## transition structure for MoH2I4 formation from MoI4 and H2 by gas-phase oxidative addition, on the singlet potential energy surface
ωB97X-D3(BJ) results
breaking-bond distance r(H–H): 1.32 Å
breaking-bond H-H bond order (Mayer): 0.13
incipient Mo–H bond distance: 1.64 Å
Mo–H Mayer bond order (forming bond): 0.78

## the transition state of the gas-phase protolysis SiH2ClN(CH3)2 + HCl → SiHCl2N(CH3)2 + H2, singlet path
ωB97X-D3(BJ) results
forming H–H bond length: 0.89 Å
Mayer bond order (MBO) of the H–H bond being formed: 0.50